Sr2ZrTiO6 (I4/m), -2.25% uniaxial strain along [110] by DFT-PBEsol => strain energy 5.770 meV/atom, uniaxial normal stress (compression negative) -6.292 GPa
TiRu3O8 (P2/m), -1% biaxial strain in the (001) plane by GFN1-xTB (tight binding) => strain energy 1.518 meV/atom, average in-plane stress (σ_xx + σ_yy)/2 (tensile > 0) -2.296 GPa
ordered CdSe0.625Te0.375 (P3m1), -1% biaxial strain in the (0001) plane by PET-OMat-S (machine-learned potential) => strain energy 1.452 meV/atom, average in-plane stress (σ_xx + σ_yy)/2 (tensile > 0) -0.718 GPa
PtCoOSe (R3m), -2.4% biaxial strain in the (10-10) plane by PET-OMAD-S (machine-learned potential) => strain energy 16.52 meV/atom, average in-plane stress (σ_xx + σ_yy)/2 (tensile > 0) -8.193 GPa
CoZnO2 (Cm), -0.75% biaxial strain in the (001) plane by rigid-ion Morse (force field) => strain energy 0.997 meV/atom, average in-plane stress (σ_xx + σ_yy)/2 (tensile > 0) -1.816 GPa
K2LiOs2O6 (R-3), -2.4% uniaxial strain along [0001], other dimensions held by SevenNet-l3i5 (machine-learned potential) => strain energy 3.068 meV/atom, uniaxial normal stress (compression negative) -2.954 GPa
Zr5Al2C3 (R-3m), -0.5% biaxial strain in the (0001) plane by PET-MAD-S 1.6 (machine-learned potential) => strain energy 0.815 meV/atom, average in-plane stress (σ_xx + σ_yy)/2 (tensile > 0) -1.597 GPa
β-NaFeO2-type MgSiN2, -3% biaxial strain in the (100) plane, other dimensions held by SevenNet-0+D3(BJ) (machine-learned potential) => strain energy 27.40 meV/atom, average in-plane stress (σ_xx + σ_yy)/2 (tensile > 0) -14.73 GPa